Zr2Al2O7 in non-crystalline form, reaction Zr-O + HBr → Zr-Br + H-O of one molecule with one Zr-O bond, at one 2.19 Å bond picked as typical, with the attacked Zr bonded to 7 O, and the leaving O to 1 Al and 3 Zr at angles of 101°, 105° and 114° to the bond by transition-state theory on r²SCAN+rVV10 (remark: not checked against measurements; a learned potential made the glass; other bonds change too; may be several orders of magnitude too high; the search is unsure in glasses with a metal; the highest of 2 saddles; the attacked bond doesn't fully break; no tunnelling or back reaction) => log10 of the first-order rate constant in s⁻¹ at 25 °C for a molecule adjacent to the bond 9.3, log₁₀ of the pseudo-first-order rate constant per bond in s⁻¹, in equilibrium with gas at 1 bar and 25 °C -68.9
magnesium oxide, F_O-Va_Mg, charge +2, spin 3/2, about C2v symmetry, nucleus: Mg with 6 O at 2.00 to 2.25 Å, 2.25 Å from the atom with the most spin, mean of 2 alike by PBEsol on HSE06 geometries (remark: HSE06, which gave the structure, may spread the hole too far) => C_Q(²⁵Mg) 2.61 MHz, net spin within the atom's Voronoi cell 0.005 electrons
amorphous mixed oxide of indium, gallium and zinc in the atomic proportions 2:3:1, O atom (bonded to 1 In and 2 Ga; 3.30 Å from the defect) at interstitial H (charge -1; as H on metal; nearest metals Ga at 1.5 Å, Ga at 2.4 Å, Ga at 2.8 Å, Ga at 3.1 Å and Ga at 3.3 Å) by HSE06 on r²SCAN geometries (remark: such values missed their lab check; a learned potential made the glass; usually not the lowest form at this charge; includes a lasting rearrangement of the glass) => nuclear quadrupole coupling constant C_Q of ¹⁷O -5.31 MHz
amorphous Ga-Zn oxide (Ga:Zn = 5:1), O atom (bonded to 3 Ga; 2.41 Å from the defect) at interstitial H (charge -1; as H on metal; nearest metals Zn at 1.6 Å, Ga at 1.7 Å, Ga at 3.0 Å, Ga at 3.1 Å and Ga at 3.6 Å) by DFT (r2SCAN) (remark: not checked against measurements; a learned potential made the glass; usually not the lowest form at this charge; without the cell's charged background, about 0.2 eV higher per unit of positive charge; with the core hole its sign may differ) => initial-state ΔBE(O 1s) vs. the O mean in the defect-free film -0.48 eV, initial-state O 1s core-level shift (CLS) from the same atom's binding energy in the pristine structure -0.35 eV